Calculated properties

With LAK on r²SCAN geometries, we obtain for a Zn atom (bonded to 4 O; 3.35 Å from the defect) at an O vacancy holding one H (charge +1; as H on metal; the missing O was bonded to 1 In and 2 Ga; nearest metals Ga at 1.9 Å, Ga at 2.1 Å, In at 2.3 Å, Zn at 2.8 Å and Zn at 3.1 Å) in non-crystalline InGaZnO4 (remark: such values missed their lab check; a learned potential made the glass; includes a lasting rearrangement of the glass) a quadrupole coupling C_Q of ⁶⁷Zn of 21.9 MHz.